DFT results

Task: estimate the DFT-r2SCAN result for tetragonal Sr2FeTaO6 (strontium iron tantalum oxide) [No. 123] (+0.8% uniaxial strain along [100]).
Answer: magnetic moment 0.47 μB/atom

Q: What does DFT-PBE give for orthorhombic Fe-Pt-Pd-Ni compound FePtPdNi [No. 47] (-3.6% biaxial strain in the (001) plane, other dimensions held)?
A: The magnetic moment is 1.13 μB/atom.